DFT results

tetragonal SnNi$_2$Sc$_2$ [P4/mbm, No. 127] was studied in linear response in r2SCAN, where its electron-phonon coupling λ in r2SCAN equals 0.44.